Computed values

With r2SCAN, we obtain for Mn4CuAgGa2 (Pm, No. 6) (remark: doubtful: the run may have ended in a false, metastable or unconverged electronic or spin state) a mean bond length between the Mn site and its 14 nearest neighbours of 2.656 angstrom.